Simulation summary

compound	symmetry	system	functional	change in volume [%]
La2FeScO6	#123	under an applied pressure of 5 GPa	DFT-PBEsol	-2.530
ordered Ta0.5Nb0.5N	#156	under an applied pressure of 20 GPa	DFT (r2SCAN)	-6.992